First-principles data

With DFT (PBEsol), we obtain for a single Cu adatom at a B-type step on Cu(111) with 50% Ru in the edge row, at every other site (remark: the added element's arrangement is assumed) a first-neighbor distance to Cu at the foot of the step of 2.39 Å, a q_Bader at the step foot of 0.01 e and an absolute Hirshfeld spin moment at the foot of the step of 0.00 μ_B.